Simulation summary

Q: What does r2SCAN give for an intermetallic Ni₃Cu₄(001) slab (C2/m, no. 12) (5.2 Å film)?
A: The average nearest-neighbor distance ⟨d_NN⟩ is 2.372 Å, the separation of the film's two opposite outermost atomic planes is 4.559 Å and the closest atom–atom distance is 2.333 Å.

Q: What does r2SCAN+rVV10 give for neutral Ca_La in Ca₂LaFeO₆ (calcium lanthanum iron oxide) (R-3, no. 148) (40-atom cell) (remark: not the ground state)?
A: The net μ_spin per cell is 13 μ_B and the largest local magnetic moment (spin contribution) is 2.525 μ_B.

Q: What does rMS-RPBEl give for Ta₆VMo₅C₂N₆ (P4mm, no. 99) (middle pair)?
A: The DOS near E_F (about ±0.4 eV) is 0.442 states/eV per atom.

Q: What does PBEsol give for a (010) film of AuAg4Sn (about 9 Å thick (on the ordered crystal's own axes), with In for the outermost Sn)?
A: The DOS near E_F (about ±0.2 eV) is 0.398 states/eV per atom.